First-principles data

Crystal & Symmetry & Case & Theory & Remark & Result & lab value \\
\hline
ZrNi$_{2}$Sb & P6$_{3}$/mmc, No. 194 & - & PBEsol+SOC & - & density of states within about 0.2 eV of the Fermi level 0.747 states/eV per atom & - \\
PdAu$_{2}$ & C2/m, No. 12 & uniaxial strain ε = -3.6% along [010] & TPSS & - & density of states within about 0.2 eV of the Fermi level 0.363 states/eV per atom & - \\
TiWCSi & R3m & on the lattice of ZrWCSi & LAK & - & density of states within about 0.2 eV of the Fermi level 0.478 states/eV per atom; mean Fermi velocity 3.623 10⁵ m/s & - \\
FeCo & Pnma, No. 62 & lattice parameters set to TiCo values & DFT-HSE06 & - & density of states within about 0.2 eV of the Fermi level 0.281 states/eV per atom; spin polarisation near the Fermi level -18.72 %; largest spin moment on one atom 3.271 μB & unstrained FeCo (Pm-3m): ordered moment = 2.8 μB (for Fe, ordered alloy, approximate, neutron diffraction and magnetization) \\
Sc$_{2}$SbS & R-3m, No. 166 & - & DFT-PBEsol & - & density of states within about 0.2 eV of the Fermi level 0.476 states/eV per atom; mean Fermi velocity 4.705 10⁵ m/s; shear modulus (Hill average) 50.16 GPa; Young's modulus (Hill average) 126.3 GPa; elastic constant C11 142.0 GPa; elastic constant C12 43.26 GPa & - \\
fcc neptunium dihydride & - & +0.8% isotropic strain within the (001) plane & TASK & not the ground state & density of states within about 0.2 eV of the Fermi level 1.167 states/eV per atom; mean Fermi velocity 1.695 10⁵ m/s; spin polarisation near the Fermi level 79.45 %; largest spin moment on one atom 4.055 μB & - \\
TaMnNi$_{6}$ & P4/mmm, No. 123 & - & DFT-PBEsol & - & density of states within about 0.2 eV of the Fermi level 0.387 states/eV per atom; spin polarisation near the Fermi level 34.55 %; largest spin moment on one atom 3.411 μB; magnetocrystalline anisotropy (positive for an easy axis) 0.004 meV/atom; magnetocrystalline anisotropy per volume (positive for an easy axis) 0.049 MJ/m³; orbital moment of the most magnetic element 0.022 μB & - \\
Ti$_{2}$Se & P6$_{3}$/mmc, No. 194 & - & DFT-r2SCAN & - & density of states within about 0.2 eV of the Fermi level 0.658 states/eV per atom; shear modulus (Hill average) 66.63 GPa; Young's modulus (Hill average) 168.2 GPa; elastic constant C11 169.6 GPa; elastic constant C12 78.80 GPa; elastic constant C13 80.80 GPa & - \\